| compound | space group | theory | remark | formation energy referenced to the Pm-3m phases of TiFe and TiCo [meV per atom] |
|---|---|---|---|---|
| Ti2FeCo | P4/mmm | GGA-PBE | doubtful: it includes the strain energy of another functional's geometry | 4.014 |